Simulation summary

## SiH3SiH2* → SiH3* + SiH2* on Ru(0001)
harmonic transition-state theory on rev-vdW-DF2 results
remark: this method missed its lab check on barriers
log10(k_rev/s⁻¹) at 300 °C, per site at unit coverages: 8.4

## reaction MoCp(CO)2(NO)* + O* → Mo(cyclo[CCHCHCHCH])(CO)2(NO)* + OH* on Mo(110)
harmonic transition-state theory on r2SCAN+rVV10//rev-vdW-DF2 results
remark: the same calculation in rev-vdW-DF2 missed its lab check on barriers; a ligand is bound by another atom than usual; a much lower path may exist; further bonds break past the saddle
log10(k_rev/s⁻¹) at 300 °C, per site at unit coverages: -3.0

## dissociation of adsorbed SiClI into SiI* and Cl* on Si-terminated t-MoSi2(112) (tetragonal)
harmonic transition-state theory on RPBE//rev-vdW-DF2 results
remark: the surface itself rearranges
log10(k_rev/s⁻¹) at 300 °C, per site at unit coverages: 5.8

## Ir(CH2CHCH2)3* fragmentation step giving Ir(CH2CHCH2)2* + CH2CHCH2* on an IrAl(110) slab with an Al/Ir mixed termination
harmonic transition-state theory on optB88-vdW//rev-vdW-DF2 results
remark: the same calculation in rev-vdW-DF2 missed its lab check on barriers; a bond is so stretched that an adsorbate may be little more than its pieces; only an estimate, as no saddle converged
log10(k_rev/s⁻¹) at 300 °C, per site at unit coverages: -14.9

## reaction Ti(N(CH3)2)2Cl2* → Ti(N(CH3)2)Cl2* + N(CH3)2* on Si-terminated C54-TiSi2(111)
harmonic transition-state theory on RPBE//rev-vdW-DF2 results
log10(k_rev/s⁻¹) at 300 °C, per site at unit coverages: 8.9
reactive sticking coefficient at 300 °C (log10): -12.0

## the reaction Si2H6* → SiH3SiH2* + H* on Rh(111) precovered with 6.0 Cl per nm², 1.01 nm² cell
harmonic transition-state theory on RPBE//rev-vdW-DF2 results
remark: a bond is so stretched that an adsorbate may be little more than its pieces; an adsorbed state may be short-lived; the saddle has no imaginary mode on a rigid slab; the saddle is mainly another motion than the bond's breaking
log10(k_rev/s⁻¹) at 300 °C, per site at unit coverages: -5.0

## the reaction cyclo[CH(SiI3)CHCHCHCH]* → (Cp)* + SiI3* on Si-terminated PtSi(011) (axes b < a < c)
harmonic transition-state theory on r2SCAN+rVV10//rev-vdW-DF2 results
remark: the same calculation in rev-vdW-DF2 missed its lab check on barriers; a pose with a barely broken bond is lower
log10(k_rev/s⁻¹) at 300 °C, per site at unit coverages: -1.5

## cleavage of hydrogen from surface-bound Nb(CH3)3Cl2, with Nb(CH2)(CH3)2Cl2 and H both staying adsorbed, on NbSi2(10-12) terminated by silicon
harmonic transition-state theory on optB88-vdW//rev-vdW-DF2 results
remark: the same calculation in rev-vdW-DF2 missed its lab check on barriers; a bond is so stretched that an adsorbate may be little more than its pieces; the barrier may be too low, as DFT didn't follow the whole path
log10(k_rev/s⁻¹) at 300 °C, per site at unit coverages: 1.4

## Langmuir–Hinshelwood step IrCl3* + BH2* → IrCl2* + BH2Cl* on Ir(111)
harmonic transition-state theory on r2SCAN+rVV10//rev-vdW-DF2 results
remark: the same calculation in rev-vdW-DF2 missed its lab check on barriers; a bond is so stretched that an adsorbate may be little more than its pieces; only an estimate, as no saddle converged; further bonds break past the saddle
log10(k_rev/s⁻¹) at 300 °C, per site at unit coverages: 6.7